Calculated properties

At the optB86b-vdW on r2SCAN geometries level, Ti impurity in tungsten disilicide (I4/mmm, no. 139) (chemical-potential range limited by precipitation of the pure elements or by vacancies forming spontaneously, without other compounds as competing phases) (remark: not checked against measurements; may not be converged with the cell's size; this route is in doubt) shows an equilibrium activation energy of diffusion as an interstitial, from its most stable site (W-rich) of 7.68 eV and an equilibrium activation energy of diffusion as an interstitial, from its most stable site (Si-rich) of 8.60 eV.
According to r2SCAN+rVV10, the etch step CCl4(g) → CCl3 (on 3 Cu) + Cl (on 3 Cu), where the CCl3 is held only through its Cl, with no bond from its C to the surface (CCl4 breaking its C-Cl bond) on Cu (111) surface, no adsorbates (0.88 nm^2 surface supercell) (remark: not checked against measurements; a far lower form of the product probably exists) has a reverse barrier of 1.38 eV.
According to r2SCAN, F-43m InAs containing 2.8×10²⁰ cm⁻³ of Be_In defects (1.56% of In sites) (periodic impurity array (q = 0), undoped r2SCAN+rVV10 latt. params., w/o SOC) (remark: not checked against measurements) has a number of free holes per dopant of 1.
According to PBE0-D3(BJ)/SMD//B3LYP-D4, the Si-O bond-breaking step for hydridosilsesquioxane (cluster model SiH2(OSiH3)-OSiH3) reacting with HF2⁻ in water (1 M etchant, 3 more waters treated explicitly, associative channel) (remark: this method missed its lab check) has a Gibbs energy barrier at 25 °C (largest rise from the reactants or any minimum reached first) of 51.3 kJ/mol and a log10 of the Eyring rate per bond in s⁻¹ (25 °C, 1 mol/L of etchant) of 3.8.